## Sr2Zn3In intermetallic in Cm, monoclinic
r2SCAN meta-GGA results
energy of formation: -0.34 eV/atom

## Mg8Pt2Sn intermetallic in C2/m, monoclinic
r2SCAN meta-GGA results
energy of formation: -0.48 eV/atom

## C4H10K2O12P4Zn2 in P-1
r2SCAN+rVV10 results
energy of formation: -1.43 eV/atom

## DyGdH2I4 in P-6m2, hexagonal
r2SCAN+rVV10 results
energy of formation: -1.40 eV/atom

## SrGeAs2 in C2/c, monoclinic
r2SCAN+rVV10 results
energy of formation: -0.69 eV/atom

## C15H10F5NO in Cc, monoclinic
r2SCAN+rVV10 results
energy of formation: -0.39 eV/atom

## lanthanum zinc palladium oxide La2ZnPdO6 in P2_1/c, monoclinic
r2SCAN meta-GGA results
energy of formation: -2.42 eV/atom

## NaSH·H2O in C2/m, monoclinic
r2SCAN+rVV10 results
energy of formation: -0.94 eV/atom

## C16H13NO2S in Cc, monoclinic
r2SCAN+rVV10 results
energy of formation: -0.07 eV/atom

## potassium lead copper fluoride K3PbCu2F9 in P-3m1, trigonal
r2SCAN meta-GGA results
energy of formation: -2.43 eV/atom

## potassium thallium silver bromide K3Tl3AgBr8 in C2/m, monoclinic
r2SCAN+rVV10 results
energy of formation: -1.18 eV/atom

## Ba2Pt intermetallic in R-3m, rhombohedral
r2SCAN+rVV10 results
energy of formation: -0.67 eV/atom

## La7AsCl12 in R-3, rhombohedral
r2SCAN+rVV10 results
energy of formation: -2.43 eV/atom

## Li2AgSbS4 in I-4
r2SCAN meta-GGA results
energy of formation: -0.72 eV/atom

## LiInGe2O6 in C2/c
r2SCAN meta-GGA results
energy of formation: -1.93 eV/atom

## Cs3Sm2AcTe6 in C2/m
r2SCAN+rVV10 results
energy of formation: -1.71 eV/atom